DFT results

compound  case  method  shortest bond from adsorbate S to surface N [Å]  largest change in S-F bond length on adsorption [Å]
SF4 on a β-Si3N4(0001) substrate with NH2 and NH areal densities of 6.0 and 6.0 nm⁻², respectively  undissociated, 0.67 molecules/nm²  r²SCAN+rVV10  2.29  0.075